DFT results

When MoSiGe (P3212) (+0.75% biaxial strain in the (11-20) plane) is calculated with HSE06 hybrid DFT, the theoretical smallest direct gap is 0.957 eV.

We ran DFT (PBEsol) on intermetallic Ta5Ti3 (Im-3m) and found that its volume is 17 Å³/atom.